Computed values

Crystal  Symmetry  Case  Theory  Remark  Result
RbCuFCl2(100) surface  I4/mcm, #140  d_slab = 3.6 Å  HSE06  doubtful: it includes the strain energy of another functional's geometry  surface formation energy 0.15 J/m²
BaMg2Sn2(100) surface  P4/nmm, #129  d_slab = 9.7 Å  HSE06  doubtful: it includes the strain energy of another functional's geometry  surface formation energy 0.69 J/m²
Ta2Pt9Al  P4/mmm, #123  Ti_Ta defect, substituted fraction x = 1/4  HSE06  -  density of states within about 0.4 eV of the Fermi energy 0.366 states/eV per atom
Y3WO7  C2221, #20  neutral Y_W defect, 44-atom supercell, elemental reference states  MS-B86bl  doubtful: it includes the strain energy of another functional's geometry  energy of formation -5.57 eV
Co3PtNi2  P3m1  (11-20) surface, 3.8 Å film  HSEsol  doubtful: it includes the strain energy of another functional's geometry  surface formation energy 1.96 J/m²
Cs2MnBr6  -  (111) film, about 12 Å thick (on the ordered crystal's own axes), with Rb for the outermost Cs  PBEsol+DMFT  -  highest long-lived on-site d-electron moment in the paramagnetic (PM) phase 3.375 μ_B; largest instantaneous d-shell magnetic moment 3.582 μ_B
In4Ga2AlAs7  R3m  -  r²SCAN  -  calculated E_gap (HOMO-LUMO) 0.173 eV
MoPd12Sn3  P4/mmm  neutral Sn vacancy (site 2 of 2), 32-atom cell, from the pure elements  SevenNet-0 (machine-learned potential)  -  energy of formation 2.85 eV